- ScRhSi3 in Cmmm, Pt substituting for Rh, 10% Pt: GGA-PBEsol electronic DOS in a window of about ±0.4 eV centered on the Fermi energy 0.435 states/eV per atom
- trigonal Hf$_{3}$Se$_{8}$Ta in P-3m1, neutral O at an interstitial site (O$_{i}$), 36-atom cell: r2SCAN meta-GGA electronic DOS in a window of about ±0.4 eV centered on the Fermi energy 0.215 states/eV per atom
- tetragonal Pt$_{3}$Ti$_{5}$ in P-4m2, Co incorporated on the Pt sublattice (Co$_{Pt}$) (12-fold site), 1 in 12: HSE06 hybrid DFT electronic DOS in a window of about ±0.4 eV centered on the Fermi energy 0.503 states/eV per atom
- Ba3LaFe2O9 in P-3m1, neutral La interstitial, 30-atom cell: WC electronic DOS in a window of about ±0.4 eV centered on the Fermi energy 0.242 states/eV per atom, spin polarization near the Fermi level -69.01 %, total magnetization of the cell 13.01 μ_B, highest spin moment of any atom 3.635 μ_B
- LaPd2Al3 in P6/mmm, In substituting for Al, 5.56% In: GGA-PBEsol electronic DOS in a window of about ±0.4 eV centered on the Fermi energy 0.486 states/eV per atom
- trigonal BaLaSi$_{2}$Zn$_{2}$ in P-3m1, Mg incorporated on the Zn sublattice (Mg$_{Zn}$), 1 in 8: WC electronic DOS in a window of about ±0.4 eV centered on the Fermi energy 0.522 states/eV per atom
- hexagonal N$_{3}$W$_{2}$, F incorporated on the N sublattice (F$_{N}$) (6-fold site), 16.7% F: DFT-LDA electronic DOS in a window of about ±0.4 eV centered on the Fermi energy 0.493 states/eV per atom
- tetragonal Cu$_{2}$Sc$_{3}$Zn in P4/mmm: GGA-PBEsol electronic DOS in a window of about ±0.4 eV centered on the Fermi energy 0.853 states/eV per atom
- HfZr2TiN4 in P3m1, Ru substituting for Zr (site 2 of 2), 1 in 8: HSE06 hybrid DFT electronic DOS in a window of about ±0.4 eV centered on the Fermi energy 0.200 states/eV per atom
- monoclinic Te$_{8}$TiZr$_{3}$ in C2/m, neutral Te vacancy (V$_{Te}$) (site 1 of 4), 24-atom cell: HSE06+D3(BJ) electronic DOS in a window of about ±0.4 eV centered on the Fermi energy 0.215 states/eV per atom
- monoclinic NiSc$_{3}$Zn$_{2}$ in C2/m: HISS electronic DOS in a window of about ±0.4 eV centered on the Fermi energy 0.486 states/eV per atom
- In3Sn in Pm-3m, neutral C interstitial, 32-atom cell: GGA-PBEsol (remark: doubtful) electronic DOS in a window of about ±0.4 eV centered on the Fermi energy 0.481 states/eV per atom
- orthorhombic AlBInSb$_{3}$ in Imm2, neutral Al vacancy (V$_{Al}$), 30-atom cell: DFT-LDA electronic DOS in a window of about ±0.4 eV centered on the Fermi energy 0.258 states/eV per atom
- triclinic As$_{2}$Ba$_{6}$Pt in P-1: GGA-PBEsol electronic DOS in a window of about ±0.4 eV centered on the Fermi energy 0.765 states/eV per atom
- monoclinic NiSi$_{8}$Ti$_{4}$Zr$_{3}$ in Pm: OFR2 electronic DOS in a window of about ±0.4 eV centered on the Fermi energy 0.479 states/eV per atom
- cubic AlCoPdSc in F-43m, neutral Co antisite on the Al site (Co$_{Al}$), 32-atom cell: r2SCAN meta-GGA electronic DOS in a window of about ±0.4 eV centered on the Fermi energy 0.370 states/eV per atom, spin polarization near the Fermi level 28.38 %, total magnetization of the cell 9.999 μ_B, highest spin moment of any atom 2.086 μ_B
- monoclinic Pd$_{3}$PtSe$_{8}$ in C2/m, neutral native Se interstitial (Se$_{i}$), 36-atom cell: rVV10 electronic DOS in a window of about ±0.4 eV centered on the Fermi energy 0.444 states/eV per atom
- tetragonal BiNi$_{12}$Sn$_{3}$ in P4/mmm, Zn incorporated on the Ni sublattice (Zn$_{Ni}$) (site 3 of 5), 2.08% Zn: GGA-PBEsol electronic DOS in a window of about ±0.4 eV centered on the Fermi energy 0.616 states/eV per atom
- C15 Co$_{2}$Ti: r2SCAN meta-GGA electronic DOS in a window of about ±0.4 eV centered on the Fermi energy 1.293 states/eV per atom
- hexagonal Sn$_{3}$Ti$_{5}$ in P6$_{3}$/mcm, Al incorporated on the Sn sublattice (Al$_{Sn}$), 1 in 12: GGA-PBEsol electronic DOS in a window of about ±0.4 eV centered on the Fermi energy 0.904 states/eV per atom
- trigonal Al$_{6}$Cu$_{2}$NiPt in P3m1, neutral Cu vacancy (V$_{Cu}$) (next to 8 Al and 3 Pt), 30-atom cell: vdW-DF2 electronic DOS in a window of about ±0.4 eV centered on the Fermi energy 0.209 states/eV per atom
- rhombohedral N$_{4}$TaZr$_{3}$ in R-3m: SG4 electronic DOS in a window of about ±0.4 eV centered on the Fermi energy 0.351 states/eV per atom
- Cr3Si-type PtV$_{3}$, Pb incorporated on the vanadium sublattice (Pb$_{V}$), 1 in 24: r2SCAN meta-GGA electronic DOS in a window of about ±0.4 eV centered on the Fermi energy 1.054 states/eV per atom
- monoclinic Pt$_{3}$Se$_{8}$Sn in P2/m, neutral Se antisite on the Pt site (Se$_{Pt}$) (site 3 of 3), 24-atom cell: rVV10 electronic DOS in a window of about ±0.4 eV centered on the Fermi energy 0.247 states/eV per atom
- orthorhombic FeO$_{8}$RuSr$_{4}$ in Cmmm: AM05+U electronic DOS in a window of about ±0.4 eV centered on the Fermi energy 0.249 states/eV per atom, spin polarization near the Fermi level 73.92 %, highest spin moment of any atom 4.227 μ_B
- hexagonal HfN$_{4}$Zr$_{3}$ in P-6m2: OFR2 electronic DOS in a window of about ±0.4 eV centered on the Fermi energy 0.268 states/eV per atom
- tetragonal AuCa$_{2}$Sr in P4/mmm, Ni incorporated on the Au sublattice (Ni$_{Au}$), 1 in 8: r2SCAN meta-GGA electronic DOS in a window of about ±0.4 eV centered on the Fermi energy 0.831 states/eV per atom
- tetragonal FeIrPdRh in P4mm, neutral Ir antisite on the Rh site (Ir$_{Rh}$), 32-atom cell: DFT-LDA electronic DOS in a window of about ±0.4 eV centered on the Fermi energy 1.237 states/eV per atom, total magnetization of the cell 0.077 μ_B, highest spin moment of any atom 2.617 μ_B
- YSc3Cu4 in P4/mmm, Zr substituting for Sc (site 3 of 3), 1 in 12: optPBE-vdW (remark: doubtful: the average over energy may be far from the value at the Fermi level itself, and can even change the other way) electronic DOS in a window of about ±0.4 eV centered on the Fermi energy 0.874 states/eV per atom
- rhombohedral Al$_{3}$LaMn in R-3m, Co incorporated on the Mn sublattice (Co$_{Mn}$), 1 in 7: HSE06 hybrid DFT electronic DOS in a window of about ±0.4 eV centered on the Fermi energy 0.250 states/eV per atom
- trigonal Co$_{20}$FePd$_{9}$ in P31m: r2SCAN meta-GGA electronic DOS in a window of about ±0.4 eV centered on the Fermi energy 0.853 states/eV per atom, spin polarization near the Fermi level -68.47 %, highest spin moment of any atom 3.223 μ_B
- Pt3In7 in Im-3m, Bi substituting for In (4-fold site), 1 in 28: MS-PBEl electronic DOS in a window of about ±0.4 eV centered on the Fermi energy 0.249 states/eV per atom